Computed values

ZrSnS₄(110) slab (Imma), 5.1 Å slab / rSCAN / ionization potential 6.30 eV
stishovite (SiO2) (P42/mnm), As substituting for Si, 1 in 8 / PBEsol (remark: doubtful) / net spin moment of the cell 0.500 μB / largest spin moment on one atom 0.131 μB
YPdBC(100) slab (P4/nmm), 5.6 Å slab / r2SCAN / work function 3.81 eV
GeTe₂(001) slab (C2/c), 11.5 Å slab / HSE12s (remark: doubtful: this k-mesh is coarse for a metal) / ionization potential 5.85 eV